Simulation summary

With DFT (r2SCAN), we obtain for the (1 1 0) surface plane of Pd₂BaO₃ in I4₁/amd, No. 141 (terminated by a half-occupied layer of Pd, with BaO₃ beneath) a computed gap at face of 1.12 eV.
Calculations on a missing Cs atom in CdYCsSe₃ in Cmcm, No. 63 (in the growth that favours it most) with r²SCAN+rVV10 with HSE06 band edges (remark: further charges may be stable) yield a formation energy with Fermi level at valence band top (charge 0) of 1.41 eV and a formation energy with Fermi level at valence band top (charge -1) of 1.89 eV.
Calculations on the (010) surface of SrPd2Bi2 in P21/m (ending in SrPd2Bi2 over SrPd2Bi2) with r²SCAN+rVV10 yield a tensile surface stress averaged over directions of 2.2 N/m.
With DFT (r2SCAN), we obtain for Al on C's site next to interstitial C in C in Fd-3m (remark: the host may rearrange around Al_C–C_i(-3)) a transition level above valence band (-2/-3) of 4.22 eV.